Computed values

## CuHfTiP3 [Pmm2]
PBEsol results
density of states within about 0.2 eV of the Fermi level: 0.421 states/eV per atom

## FeNiB2 [Pmn21]
PBEsol results
volume: 7.7 Å³ per atom

## InBP₂ [R3m, #160], at 1.5 gigapascals
PBE+D3 results
density of states at the Fermi level: 0.072 states/eV per atom

## ZrHf₂SSe₅ [P3m1, #156]
HSE06@PBE results
calculated band gap: 1.18 eV

## CdZn₃Se₂Te₂ [P4̄m2, #115]
RPBE results
volume: 29.1 Å³ per atom

## CdZn4Se5 [I-4m2], +2.4% biaxial strain in the (001) plane, other dimensions held
PBE results
hole mass (harmonic mean over directions): 0.187 m_e
energy relative to the unstrained cell: 9.127 meV/atom
mean in-plane stress, positive in tension: 2.531 GPa

## K₄LiGaF₈ [C2/m, #12]
PBE results
density: 2.869 g/cm³
mean distance to the nearest neighbour: 2.169 Å
lattice constant a: 13.98 Å
lattice constant b: 3.993 Å
lattice constant c: 8.385 Å
β of the conventional cell: 107.7 °

## YLuSc8Ga2N12 [C2/m]
r2SCAN results
electron effective mass: 0.29 electron masses